compound	symmetry	system	theory	remark	result
CoSi2 (cobalt disilicide)	Fm-3m	randomly distributed C interstitials, 5.8 per 100 lattice sites, begun on the site that a learned potential chose	LDA on PBEsol geometries	the interstitials may not be on their most stable site; many defects may have changed form on relaxing; not fully relaxed	energy change per interstitial when started instead near Co sites, with those Co atoms pushed between the sites -0.04 eV; energy difference per interstitial, starting on the DFT-searched site instead of the original site -0.24 eV
1 ML Ge/Si(001)-2×1, otherwise clean	-	band of the symmetric Ge-Si stretch of SiH2 bonded to two Ge (one mode per cell) at the reacting site before the step SiH2* → SiH* + H* (bridging neighbouring atoms of two dimers in one row (Ge and Ge)), 2.4 nm² cell	r²SCAN+rVV10	-	d_avg of the bonds involved in the stretching mode 2.445 angstrom; interatomic force constant along the bond axis, from the Cartesian Hessian 6.1 eV/Å²
aqueous deprotonation with ligand loss [Sr(C4H5O6)(H2O)7]⁺ → [Sr(C4H4O6)(H2O)6] + H2O + H⁺	-	ligand, in any protonation state: L-tartrate	r²SCAN-D4/SMD//B3LYP-D4 with no outer waters and a literature proton hydration energy	the same calculation in ωB97M-V/SMD missed its lab check; the method's mean absolute error on like measurements is 4.0 log units	pKa (25 °C) 3.5
zinc-blende SiGe	F-43m	P on Ge's site next to a vacancy of Si, an ordered alloy, net spin 1 μB at charge 0 and 2 μB at charge -1	HSE06 + one-dimensional multiphonon theory	the spin is unsure; other routes probably dominate; such values missed their lab check badly, and real capture can be far faster	electron trapping cross-section at 300 K, direct multiphonon mechanism, trap charge 0 before capture 1.1e-20 cm²; electron trapping cross-section at 150 K, direct multiphonon mechanism, trap charge 0 before capture 2.6e-24 cm²; electron trapping cross-section at 450 K, direct multiphonon mechanism, trap charge 0 before capture 4.8e-19 cm²; electron trapping coefficient at 300 K via direct multiphonon emission, trap charge state 0 prior to capture 2.1e-13 cm³/s; apparent activation energy for thermally activated electron capture, from σn(T) near 300 K, capture at charge 0 0.27 eV
gaseous NbF4(NCO)	-	name: tetrafluoro(isocyanato)niobium	CCSD(T)//ωB97X-D3(BJ)	not checked against measurements	IE_v 12.31 eV; adiabatic IP 10.80 eV; electron affinity at the fixed neutral geometry 1.66 eV; adiabatic electron affinity EA_ad 2.41 eV; vertical electron detachment energy of the anion 3.04 eV
second transition state in the aqueous cleavage of the Si-O bond of Si(OH)3-OB(OH)3⁻ (a cluster model of borosilicate glass) by F⁻ with NH4⁺	-	3 further explicit waters, etchant at 1 mol/L, its parts already together, associative path; at this point: H transfer	ωB97M-V/SMD//B3LYP-D4	-	Si-O WBO (bond to leaving group) 0.49; IAO charge on the central Si atom 1.90 e; IAO charge on the leaving O -0.80 e
H-covered GaAs(110) at a coverage of 1.5 H atoms/nm², starting from the clean surface	-	1.35 nm² cell	r²SCAN+rVV10	-	⟨q_Bader⟩ before modification, surface Ga sites taking up 1 added H 0.68 e; q_Ga from Bader analysis, averaged over surface Ga with 1 bonded added H, after modification 0.86 e; ⟨d(Ga–As)⟩ of the intact back bonds before modification for surface Ga bonded to 1 of the added H atoms 2.416 angstrom; average length of the unbroken Ga–As back bonds after surface modification, for surface Ga atoms with 1 added H attached 2.482 angstrom
clean (110) surface of molybdenum	-	N atom (bonded to O and Co, and to 3 Mo of the surface) of intact adsorbed Co(CO)3(NO), coverage 0.89 per nm²	r²SCAN on r²SCAN+rVV10 geometries	-	ground-state QTAIM charge of N -0.70 e; Q_Bader of N (final state, incl. core-hole charge) -0.77 e; increase in the adsorbate's Bader electron population with the core hole (an overestimate of the charge transfer) 0.90
Rh_Si in NiSi(111) (Ni/Si-terminated, site depth 4.9 Å)	-	axes b < a < c	rev-vdW-DF2	this method missed its lab check on pure metals	substitutional energy of Rh at the Si site (μ_Rh and μ_Si from the pure solids) 1.70 eV
aqueous cleavage of the Ge-O bond of Ge(GeH3)(OH)2-OGeH3 (a cluster model of germanium's native oxide) by H2O2 (keeping its O-O bond)	-	3 further explicit waters, etchant at 1 mol/L, associative path	ωB97M-V/SMD//B3LYP-D4	this method missed its lab check	ΔE_elec of the reactant complex vs. separated reactants -48.5 kJ mol⁻¹; relative electronic energy of TS1 (Ge–O formation and 2 H transfers, separated reactants taken as zero) 16.5 kJ mol⁻¹; relative electronic energy of the first intermediate (adduct, separated reactants = 0) 9.8 kJ mol⁻¹; electronic energy of the second saddle point (H transfer) relative to the separated-reactant asymptote 12.7 kJ mol⁻¹; electronic energy change on forming the second intermediate (an adduct) from the isolated reactants -20.0 kJ mol⁻¹; electronic energy change from the separated reactants to transition state 3 (Ge-O bond dissociation) -18.1 kJ mol⁻¹
amorphous In-Ga oxide (In:Ga = 2:1)	-	O atom (of a hydroxyl; neighbours In at 2.13 Å (which has 6 O), In at 2.29 Å (6 O), In at 2.31 Å (5 O); H at 0.989 Å; 0.99 Å from the defect) at interstitial H (charge +1; as a hydroxyl; nearest metals In at 2.3 Å, In at 2.6 Å, In at 2.7 Å, In at 2.7 Å and Ga at 3.0 Å)	LAK ΔSCF on r²SCAN geometries	a learned potential made the glass; without the cell's charged background, about 0.2 eV higher per unit of positive charge	XPS chemical shift ΔEb of the O 1s level relative to its mean in the defect-free film 1.27 eV
conversion of adsorbed Ir(acac)3 and adsorbed atomic oxygen into adsorbed Ir(CH3C(O)CHC(CH2)O)(acac)2 and adsorbed OH on Ir(100)	-	acac: acetylacetonate	rev-vdW-DF2	this method puts whole depositions too far uphill	ΔE of reaction with adsorbates at infinite separation -1.68 eV
the reaction Al(CH3CH(CH2)CH3)* → Al* + CH3CH(CH2)CH3* on RuAl(110)	-	-	non-spin-polarized r²SCAN+rVV10//rev-vdW-DF2 in VASP	the same calculation in rev-vdW-DF2 missed its lab check; these minima needn't be the lowest	Ea (forward, from the last local minimum before the TS) 0.572 eV; barrier of the reverse reaction from the nearest minimum on the product side of the transition state 0.373 eV
α-quartz silica	-	substitutional arsenic impurity at the silicon site neighboring a substitutional sulfur impurity at the oxygen site, in its lowest form at each charge	r2SCAN	not checked against measurements	donor level (+/0) above Ev 3.31 eV; ∂(ε(+1/0) − E_VBM)/∂P 82 meV/GPa; pressure dependence of the (+1/0) level depth below EC, d(EC − ET)/dP 11 meV/GPa
amorphous SiO2 on β-Ga2O3(-201)	-	O vacancy (charge 0; 1.3 Å into the amorphous SiO2 from the interface; nearest its centre are O at 1.8 Å, Si at 2.6 Å and O at 2.6 Å) in a stack	PBEsol on HSE06 geometries	atoms' shifts narrowly missed their lab check; one small model of the interface	defect-induced O 1s core-level binding energy shift (initial-state approximation, single atom at 3.0 Å from the defect centre, highest-valued of 3 groups there) 0.27 eV; defect-induced O 1s XPS binding energy shift in the initial-state approximation for the one atom of the lower-valued of 2 types located 3.1 Å from the center of the defect -0.43 eV; change in O 1s binding energy on introducing the defect (initial-state model, single atom, higher in value of 2 kinds of site 3.1 Å from the defect centre) 0.25 eV; Ga 2p ΔBE due to the defect (initial state, single atom, r = 3.3 Å from the defect centre) -0.81 eV; O 1s ΔBE due to the defect (initial state, single atom, r = 3.5 Å from the defect centre) -0.46 eV; defect-induced O 1s XPS binding energy shift in the initial-state approximation for the one atom of the lower-valued of 2 types located 3.7 Å from the center of the defect -0.10 eV
OH-terminated m-HfO2(-111) (terminal OH: 2.3 nm⁻², bridging OH: 2.3 nm⁻²)	-	B atom (bonded to 3 H, and to O of the surface) of intact adsorbed BH3, coverage 0.76 per nm²	r²SCAN on r²SCAN+rVV10 geometries	-	ground-state QTAIM charge of B 1.92 e; Q_Bader of B (final state, incl. core-hole charge) 0.43 e; increase in the adsorbate's Bader electron population with the core hole (an overestimate of the charge transfer) 0.49
cubic zinc telluride	-	substitutional aluminum impurity at the zinc site, charge +1, Td symmetry, local vibrational mode: the only one, 3-fold degenerate	HSE06 at r²SCAN's lattice	-	harmonic frequency calculated in the 64-atom host supercell with one k-point 311 cm⁻¹
Al3Sc	Pm-3m	randomly placed Ir atoms on Al sites, 2.9 per 100 lattice sites, or 4% of the Al sites	PBEsol	-	typical Ir–Ir NN distance 5.18 angstrom; typical nearest-neighbor distance from Ir to Sc 2.90 angstrom; typical nearest-neighbor distance from Ir to Al 2.72 angstrom; typical Sc–Sc NN distance 4.03 angstrom; typical nearest-neighbor distance from Sc to Al 2.86 angstrom; typical Al–Al NN distance 2.85 angstrom
amorphous InGaZnO4 with 6.9 OH/nm²	-	band of the bend of OH bonded to Sn (one mode per cell) at the reacting site after the step O-SnMe3* + H2O → O-SnMe2(OH)* + CH4 (earlier: SnMe4 binds at O-H and loses Me as CH4), 1.2 nm² cell	rev-vdW-DF2	such values missed their lab check in r2SCAN+rVV10; one small patch, and a learned potential made the glass; the product may have lower forms	vibrational frequency in the harmonic approximation 1114 cm⁻¹
the reaction WO2F2* → WO2F* + F* on Si-terminated tetragonal WSi2(112) precovered with 4.8 O per nm²	-	1.24 nm² cell	harmonic transition-state theory on RPBE//rev-vdW-DF2	the barrier may be too high, as the path starts above the reactants' lowest state; the saddle has no imaginary mode on a rigid slab; the surface itself rearranges; any barrier to entering the layer is left out	log10 of the unblocked reaction probability per gas-surface encounter at 300 °C (no blocking by the layer) 0.0
vitreous MgAl2O4	-	one Ar atom, at one cell's bottleneck, in a ring of 4 Al, 1 Mg and 5 O atoms, centred 1.12 Å from the nearest atom of the undisturbed glass, closest contact Ar to Al 2.24 Å	transition-state theory on r²SCAN+rVV10	not checked against measurements; a learned potential made the glass; bonds of the glass change; a lower path may be missing; uncertain by an order of magnitude or more; a real film may be far more permeable	common logarithm of that cell's permeation coefficient in mol/(m s Pa) for a dilute gas at 25 °C -84.3; common logarithm of that cell's permeation coefficient in mol/(m s Pa) for a dilute gas at 200 °C -58.5; common logarithm of that cell's permeation coefficient in mol/(m s Pa) for a dilute gas at 400 °C -45.4
Zn/Ta-substituted CaTiO3 in the perovskite structure (1 Ti-site Zn and 2 Ti-site Ta per 8 f.u.)	-	lowest arrangement found, stress-free, space group P1	DD-PBE0 on r²SCAN+rVV10 geometries	not checked against measurements	calculated band gap 3.4 eV
Ni2Si (dinickel silicide)	Pnma	W impurity, rich limits set by the pure elements or spontaneous vacancies, ignoring other compounds	PBEsol on r²SCAN geometries	the same calculation in r2SCAN missed its lab check	Ni-rich equilibrium activation enthalpy of diffusion via V_Ni, with its most stable site as the zero of energy 3.38 eV; activation energy for Ni-vacancy-mediated diffusion at equilibrium under Si-rich conditions, referenced to the most stable site 1.96 eV
clean (0001) surface of ruthenium	-	band of the C-H stretch of CH3 bonded to C (the lower in wavenumber of 2 such; one mode per cell) at the reacting site after the step AlMe2(OiPr) → AlMe(OiPr)* + Me*, 1.0 nm² cell	rev-vdW-DF2	the product may have lower forms	d_avg of the bonds involved in the stretching mode 1.111 angstrom
C dangling bond (backed by three Si, a C adatom over a second-layer C) with added H near the interface of nitrided SiO2 on the polar faces of 4H-SiC	-	0.4 Å into the amorphous SiO2 from interface 1, the Si face, (0001), of 4H-SiC against nitrided SiO2	HSE06	one site in one model; a lower structure may be missing; this method missed its lab check	binding energy (bound if positive) versus interstitial H at a depth of 4.9 Å in 4H-SiC, Fermi energy at mid-gap of 4H-SiC 3.58 eV; energy gained by moving H from an interstitial site 4.9 Å into 4H-SiC to the bound site, EF at the conduction-band edge of 4H-SiC 3.40 eV
amorphous In-Ga-Zn-O (In:Ga:Zn = 3:2:1)	-	Ga atom (bonded to 6 O; to 5 O without the defect; 2.46 Å from the defect) at interstitial H (charge -1; as a hydroxyl; nearest metals Zn at 2.4 Å, Ga at 2.4 Å, Ga at 2.5 Å, Ga at 2.7 Å and In at 2.9 Å)	r2SCAN	such values missed their lab check; a learned potential made the glass; metals trap two of the electrons, and in HSE06 such forms are almost never as stable as charge +1; includes a lasting rearrangement of the glass	⁷¹Ga quadrupolar coupling constant C_Q 4.1 MHz; EFG asymmetry parameter η 0.09
aqueous-phase transformation of octahedral [MgBr(H2O)5]⁺ (S = 0) into trigonal bipyramidal [MgBr(H2O)4]⁺ (S = 0)	-	balanced by liquid water	ωB97M-V/SMD//B3LYP-D4 with no outer waters	not checked against measurements	ΔG°(25 °C) 14.3 kJ mol⁻¹
Pt_i in amorphous Hf41Si11N48	-	relaxed from the largest voids, mean over sites	r2SCAN	not checked against measurements; a learned potential made the glass	solution energy relative to bulk Pt -1.00 eV
gaseous PtMe2(cod)	-	name: (1,5-cyclooctadiene)dimethylplatinum	G0W0@ωB97X-D3(BJ)//ωB97X-D3(BJ)	not checked against measurements	negative of the energy of occupied level 13 relative to vacuum, counted from the highest, degenerate levels grouped 13.7 eV; negative of the energy of occupied level 14 relative to vacuum, counted from the highest, degenerate levels grouped 14.5 eV; negative of the energy of occupied level 15 relative to vacuum, counted from the highest, degenerate levels grouped 14.8 eV; negative of the energy of occupied level 16 relative to vacuum, counted from the highest, degenerate levels grouped 15.1 eV; negative of the energy of occupied level 17 relative to vacuum, counted from the highest, degenerate levels grouped 15.8 eV; negative of the energy of occupied level 18 relative to vacuum, counted from the highest, degenerate levels grouped 16.9 eV
alpha-alumina	R-3c	substitutional chlorine impurity at the oxygen site neighboring a substitutional lanthanum impurity at the aluminum site, charge +1, atom: Al with 5 O at 1.78 to 2.01 Å and 1 Cl at 2.14 Å, 2.1 Å from the defect	PBEsol ΔSCF on r²SCAN geometries	such values missed their lab check, which had only other elements	Al 2p core-level shift (CLS) referenced to the ideal bulk crystal 0.35 eV
vapor-phase conversion of RhCl3 into RhHBrCl3 via HBr oxidative addition	-	-	PBE0-D3(BJ)//ωB97X-D3(BJ)	the same calculation in ωB97M-V missed its lab check on activation energies; a ground state's spin is unsure	transition-state enthalpy relative to the separated reactants at 298 K for the triplet pathway 45.8 kJ mol⁻¹
Si2N2O	Cmc21	C migration by the interstitial mechanism, path: the lowest for long-range travel, charge 0	PBEsol	a rival form or path lies close; not checked against measurements	minimum eigenvalue of ΔPij = Pij(saddle) − ⟨Pij(ground state)⟩, averaged over orientations, P being the elastic dipole tensor (positive for expansion) -3.8 eV; middle eigenvalue of ΔP = P_saddle − ⟨P_ground state⟩, with ⟨ ⟩ the average over orientations (positive for lattice expansion) 1.0 eV; largest eigenvalue of ΔPij = Pij(saddle) − ⟨Pij(ground state)⟩ averaged over orientations (positive for lattice expansion) 11.6 eV